DFT results

Within r²SCAN, CrPd8 in I4/mmm (remark: not the ground state) is found to have a transverse speed of sound in a polycrystal of 2.058 km/s and an elastic Debye temperature of 281.5 K.